Compound & Space group & Case & Theory & Specific surface energy [J m⁻²] \\
\hline
(11-20) trigonal In$_2$NiPt$_3$La$_2$ surface & P3m1 & 6.9 Å film & r2SCAN & 1.12 \\
(11-20) hexagonal MoW$_2$TaN$_4$ surface & P-6m2 & 4.3 Å film & PBEsol & 2.84 \\